crystal; symmetry; theory; enthalpy of formation [eV atom⁻¹]
beta-SiB₃; -; r²SCAN; -0.04
orthorhombic Ag₃TaSe₂S₂; Cmm2; r2SCAN+rVV10; -0.47
Ba3LaBiS6; R-3c; r2SCAN+rVV10; -2.05
BaLa2NiO5; Immm; r2SCAN+U; -3.01